Computed values

Task: estimate the HSE06 result for Li on Mg's site in MgO (Fm-3m) (charge 0, spin 1/2, about C4v symmetry) (remark: HSE06, which gave the structure, may spread the hole too far).
Answer: net spin on all the Li atoms 0.00 electrons, net spin on all the Mg atoms -0.03 electrons and net spin on all the O atoms 1.03 electrons

Q: What does r²SCAN on HSE06 geometries give for silicon-site magnesium complexed with a lithium interstitial defect (Mg_Si–Li_i) in alpha-quartz silicon dioxide (Q = +1, S = 1, ~C2) (remark: the ground state is unsure)?
A: The net spin on all the Li atoms is 0.00 electrons, the net spin on all the Mg atoms is -0.01 electrons, the net spin on all the O atoms is 2.04 electrons and the net spin on all the Si atoms is -0.04 electrons.